- Sr₂TiTaO₆ (strontium titanium tantalum oxide) (Fm-3m), neutral titanium vacancy defect (Vac_Ti), vs. pure elements, 40 atoms/cell: DFT (LDA) (remark: doubtful: it includes the strain energy of another functional's geometry) defect formation energy 6.24 eV